a single Ru adatom at a B step (with a triangular microfacet), with Cu in every third site of its edge, of Ru(0001) was studied in transition-state theory on RPBE with PBEsol's prefactor (remark: the same calculation in r2SCAN+rVV10 missed its lab check on barriers; functionals disagree on its spin; the added element's arrangement is assumed), where its hop frequency per pathway on the terrace at 25 °C equals 1.1 s⁻¹, its hop frequency per pathway on the terrace at 100 °C equals 350 s⁻¹, its hop frequency per pathway on the terrace at 250 °C equals 260000 s⁻¹ and its hop frequency per pathway on the terrace at 400 °C equals 9.9e+06 s⁻¹.
Within transition-state theory on PBEsol with r2SCAN+rVV10's prefactor, a single Cu adatom at an A step (with a square microfacet) of Al(111) (remark: the same calculation in r2SCAN+rVV10 missed its lab check on barriers; only a scale, as the barrier is under 3 kT) is found to have a hop frequency per pathway on the terrace at 25 °C of 6.7e+11 s⁻¹, a hop frequency per pathway on the terrace at 100 °C of 8.7e+11 s⁻¹, a hop frequency per pathway on the terrace at 250 °C of 1.2e+12 s⁻¹ and a hop frequency per pathway on the terrace at 400 °C of 1.4e+12 s⁻¹.
a single Ir adatom at a B-type step on Ir(111) with Si in every other edge site was studied in transition-state theory on PBEsol with r2SCAN+rVV10's prefactor (remark: the same calculation in r2SCAN+rVV10 missed its lab check on barriers; the adatom is metastable, as it's lower once it enters or rearranges the surface; the added element's arrangement is assumed), where its hop frequency per pathway on the terrace at 25 °C equals 230000 s⁻¹, its hop frequency per pathway on the terrace at 100 °C equals 6.1e+06 s⁻¹, its hop frequency per pathway on the terrace at 250 °C equals 2.6e+08 s⁻¹ and its hop frequency per pathway on the terrace at 400 °C equals 2e+09 s⁻¹.
Within transition-state theory on PBEsol with r2SCAN+rVV10's prefactor, stepped Mo(110) with a single Mo adatom and a close-packed step having Mg at every second edge position (remark: the same calculation in r2SCAN+rVV10 missed its lab check on barriers; the adatom is metastable, as it's lower once it enters or rearranges the surface; the added element's arrangement is assumed) is found to have a hop frequency per pathway on the terrace at 25 °C of 28 s⁻¹, a hop frequency per pathway on the terrace at 100 °C of 4100 s⁻¹, a hop frequency per pathway on the terrace at 250 °C of 1.3e+06 s⁻¹ and a hop frequency per pathway on the terrace at 400 °C of 3e+07 s⁻¹.
an isolated Ru adatom at the B-type step (triangular microfacet) on Co(0001) was studied in transition-state theory on RPBE (remark: the same calculation in r2SCAN+rVV10 missed its lab check on barriers), where its hop frequency per pathway on the terrace at 25 °C equals 4.8e+10 s⁻¹.
a single Cu adatom at a B step (with a triangular microfacet), with Ru in every second site of its edge, of Cu(111) was studied in transition-state theory on r2SCAN+rVV10 with PBEsol's prefactor (remark: this method missed its lab check on barriers; the added element's arrangement is assumed; only a scale, as the barrier is under 3 kT), where its hop frequency per pathway on the terrace at 25 °C equals 2.7e+11 s⁻¹, its hop frequency per pathway on the terrace at 100 °C equals 3.9e+11 s⁻¹, its hop frequency per pathway on the terrace at 250 °C equals 6.2e+11 s⁻¹ and its hop frequency per pathway on the terrace at 400 °C equals 7.9e+11 s⁻¹.
Within transition-state theory on PBEsol, one adsorbed Rh atom at an A-type step (square microfacet) of Rh(111) with an alternating Rh–Ge step edge (remark: the same calculation in r2SCAN+rVV10 missed its lab check on barriers; the adatom is metastable, as it's lower once it enters or rearranges the surface; the added element's arrangement is assumed) is found to have a hop frequency per pathway on the terrace at 25 °C of 5.2e+09 s⁻¹, a hop frequency per pathway on the terrace at 100 °C of 1.7e+10 s⁻¹ and a hop frequency per pathway on the terrace at 250 °C of 6.5e+10 s⁻¹.
Within transition-state theory on PBEsol with r2SCAN+rVV10's prefactor, Os/Os(0001), single adatom at an A-type step (remark: the same calculation in r2SCAN+rVV10 missed its lab check on barriers) is found to have a hop frequency per pathway on the terrace at 25 °C of 0.0011 s⁻¹, a hop frequency per pathway on the terrace at 100 °C of 1.5 s⁻¹, a hop frequency per pathway on the terrace at 250 °C of 5500 s⁻¹ and a hop frequency per pathway on the terrace at 400 °C of 520000 s⁻¹.
Within transition-state theory on RPBE with r2SCAN+rVV10's prefactor, an isolated Cu adatom at the B-type step (triangular microfacet) on Au(111) (remark: the same calculation in r2SCAN+rVV10 missed its lab check on barriers; only a scale, as the barrier is under 3 kT) is found to have a hop frequency per pathway on the terrace at 100 °C of 1.6e+11 s⁻¹, a hop frequency per pathway on the terrace at 250 °C of 3.5e+11 s⁻¹ and a hop frequency per pathway on the terrace at 400 °C of 5.5e+11 s⁻¹.